| formula | space group | case | functional | remark | surface energy [J/m²] |
|---|---|---|---|---|---|
| ZrTaSi(001) slab | I4/mmm | t_film = 21.9 Å | HSE03 | doubtful: it includes the strain energy of another functional's geometry | 1.92 |
| TiNb2C2(110) slab | C2/c | t_film = 8.9 Å | r2SCAN | - | 3.22 |
| Y3CuAl5(10-10) slab | P-62m | t_film = 6.0 Å | r2SCAN+D3(BJ)-ATM | - | 1.58 |
| UBi2 | P4/nmm | (001) surface, 8.8 Å film | rVV10 | not the ground state; doubtful: it includes the strain energy of another functional's geometry | 0.60 |
| HfNbCN | P3m1 | (11-20) surface, 7.8 Å film | r2SCAN | - | 3.06 |
| ZrTiZnGa(100) slab | I-4m2 | t_film = 4.1 Å | LDA | doubtful: it includes the strain energy of another functional's geometry | 2.07 |
| epsilon-Ag3Sn(100) slab | Pmmn | t_film = 4.8 Å | r2SCAN | - | 0.70 |
| Pb5S3SeTe(100) slab | Imm2 | t_film = 6.4 Å | HISS+SOC | doubtful: it includes the strain energy of another functional's geometry | 0.55 |